First-principles data

the gas-phase dissociation RhCp(C2Me2)(CO) → RhCp(C2Me2) + CO (C2Me2: 2-butyne) was studied in B2GP-PLYP-D3(BJ)//ωB97X-D3(BJ) (remark: not checked against measurements), where its bond dissociation energy (BDE) at 0 K equals 1.38 eV. Within r2SCAN-D4//ωB97X-D3(BJ), the B + CO dissociation channel of the isolated B(CO) molecule (remark: not checked against measurements) is found to have a bond dissociation energy (BDE) at 0 K of 1.92 eV. Within CCSD(T)//ωB97X-D3(BJ), the gas-phase dissociation MnI3 → MnI2 + I (remark: not checked against measurements) is found to have a bond dissociation energy (BDE) at 0 K of 0.67 eV. the gas-phase dissociation CF3C≡CF → CF3 + C2F (parent molecule: tetrafluoropropyne) was studied in B2GP-PLYP-D3(BJ)//ωB97X-D3(BJ) (remark: not checked against measurements), where its bond dissociation energy (BDE) at 0 K equals 5.40 eV.